First-principles data

SevenNet-l3i5 (machine-learned potential) predicts that the YPt2Al (11-20) surface (R-3m, #166) (8.7 Å film) has a surface energy of 1.16 J/m2.

DFT-PBEsol gives Ga6P4SbAs (C222, #21) a theoretical widest gap near the Fermi level of 0.732 eV and a theoretical gap between filled and empty levels of 0.732 eV.

r2SCAN+D3(BJ)-ATM predicts that the AgSn (100) surface (I4/m, #87) (15.9 Å film) has a surface energy of 0.74 J/m2.

PET-OMAD-S (machine-learned potential) gives Hf4C2AsSe (P-6m2, #187) a shear modulus (Hill average) of 111.2 GPa, a Young's modulus (Hill average) of 272.9 GPa, an elastic constant C11 of 278.2 GPa, an elastic constant C12 of 95.07 GPa, an elastic constant C13 of 110.7 GPa and an elastic constant C33 of 317.8 GPa.

DFT-PBEsol gives Ga3NPSb (Imm2, #44) (remark: without LO-TO splitting) a highest zone-center phonon frequency of 418 cm-1.

DFT (LDA) gives InGeS3 (P-31m) a hole mass (harmonic mean over directions) of 1.275 m_e.

DFT-PBEsol gives the LaRuFeSi2 (100) surface (I-4m2, #119) (4.1 Å film) a work function of 4.08 eV.

DFT-r2SCAN gives V_Ba⁰ in BaCuN (P4_2/mmc, #131) (24-atom cell, from the pure elements) a formation energy of 3.85 eV.

DFT (LDA) predicts that the Sc6Sn2Si (10-10) surface (P-62m, #189) (19.9 Å film) (remark: doubtful: it includes the strain energy of another functional's geometry) has a surface energy of 1.47 J/m2.

r2SCAN+rVV10 gives V_Hf⁰ in HfCo2Al (Fm-3m, #225) (32-atom cell) a density of states within about 0.4 eV of the Fermi level of 0.597 states/eV per atom, a spin polarisation near the Fermi level of 7.66 %, a net spin moment of the cell of 9.919 μB and a largest spin moment on one atom of 0.994 μB.

N12 gives Cl_O (site 1 of 2) in Rb4RhO5 (I4, #79) (1 in 15) a net spin moment of the cell of 8 μB and a largest spin moment on one atom of 1.257 μB.

DFT-HSE06 predicts that B8P6SbAs (Amm2) has a theoretical band gap of 1.72 eV.

WC predicts that Ga substituting for Au in Au12Ge (Im-3) (1 in 24) (remark: doubtful: it includes the strain energy of another functional's geometry) has a substitution energy of -0.74 eV.

DFT (LDA) predicts that Zn_Cu in RbK3Cu2As2 (Pm, #6) (1 in 8) (remark: doubtful) has a net spin moment of the cell of 0.000 μB and a largest spin moment on one atom of 0.000 μB.

optB86b-vdW gives TiZrCN (R3m, #160) a density of states within about 0.4 eV of the Fermi level of 0.307 states/eV per atom.

DFT-r2SCAN predicts that La8P4S3 (C2/m, #12) has a lattice constant a of 11.92 Å, a lattice constant b of 11.95 Å, a lattice constant c of 8.441 Å, a density of 5.190 g/cm³, a mean distance to the nearest neighbour of 2.960 Å and a β of the conventional cell of 134.9 °.

DFT-PBEsol predicts that B_i⁰ in V2Pt3 (I4/mmm, #139) (25-atom cell, Pt-rich) has a formation energy of 0.99 eV.

vdW-DF predicts that C_N (4-fold site) in Hf4N5 (I4/m, #87) (1 in 20) has a density of states within about 0.4 eV of the Fermi level of 0.175 states/eV per atom.

r2SCAN+SOC gives the V2Rh3 (001) surface (Immm, #71) (13.7 Å film) a work function of 4.21 eV.

DFT (LDA) gives the Co2Ni (100) surface (I4/mmm, #139) (4.9 Å film) a density of states within about 0.2 eV of the Fermi level of 1.157 states/eV per atom, a spin polarisation near the Fermi level of -70.79 % and a largest spin moment on one atom of 1.803 μB.

r2SCAN+D3(BJ)-ATM+SOC gives Mg2Cd4Hg2AsTe7 (P1, #1) (middle pair) (remark: doubtful: it includes the strain energy of another functional's geometry) an interaction energy of the pair (negative for attraction) of 0.052 eV.

DFT-r2SCAN gives the RbBi2Br7 (100) surface (P-1, #2) (14.7 Å film) an electron affinity of 4.07 eV.

mBEEF gives Hf2Pt3Pd3 (P6_3/mmc, #194) a density of states within about 0.4 eV of the Fermi level of 0.177 states/eV per atom.

DFT-PBEsol gives the Ca6GaAl (100) surface (I4/mmm, #139) (5.2 Å film) a work function of 2.89 eV.